Calculated properties

fcc Zn
functional: r2SCAN+D3(BJ)
remark: doubtful
mean Fermi velocity: 14.06 10⁵ m/s
energy relative to the hcp structure: 42.08 meV/atom

hcp Pt (No. 194)
functional: WC+SOC
mean Fermi velocity: 3.505 10⁵ m/s

CuSe (Pmmn)
functional: OFR2
remark: doubtful
mean Fermi velocity: 4.910 10⁵ m/s

Au₂AgZn (No. 123)
functional: PBEsol+SOC
remark: doubtful
mean Fermi velocity: 10.39 10⁵ m/s

Nb2MoZn (P4/mmm), -2.25% uniaxial strain along [110]
functional: BEEF-vdW
remark: doubtful
mean Fermi velocity: 4.046 10⁵ m/s

MgZr₂Ga (No. 123)
functional: DFT (r2SCAN)
remark: doubtful
mean Fermi velocity: 3.501 10⁵ m/s
Drude plasma energy (along c): 2.937 eV

In2PtAg (P4/mmm)
functional: SCAN+rVV10
remark: doubtful
mean Fermi velocity: 10.42 10⁵ m/s

Ba₃Y (No. 187)
functional: hybrid DFT (HSE06)
remark: doubtful
mean Fermi velocity: 1.648 10⁵ m/s

Re₂Al (No. 139)
functional: rSCAN
remark: doubtful
mean Fermi velocity: 4.874 10⁵ m/s

Pd2PtSn (P4/mmm), -3% biaxial strain in the (001) plane
functional: LAK
mean Fermi velocity: 2.752 10⁵ m/s
energy relative to the unstrained cell: 22.37 meV/atom
mean in-plane stress, positive in tension: -7.896 GPa

Lu₃Zr (No. 221)
functional: DFT (r2SCAN)
remark: doubtful
mean Fermi velocity: 2.269 10⁵ m/s

Zr₂MgAl (No. 65)
functional: DFT (r2SCAN)
remark: doubtful
mean Fermi velocity: 3.190 10⁵ m/s

Ti3Sn (Pm-3m), +0.5% uniaxial strain along [111]
functional: vdW-DF-cx
remark: doubtful
mean Fermi velocity: 1.889 10⁵ m/s

Pd₃Cu (No. 221)
functional: DFT-PBEsol
remark: doubtful
mean Fermi velocity: 3.234 10⁵ m/s

BaSrPdZn (No. 160)
functional: HSEsol
remark: doubtful
mean Fermi velocity: 3.918 10⁵ m/s

La₂YGa (No. 123)
functional: WC
mean Fermi velocity: 2.899 10⁵ m/s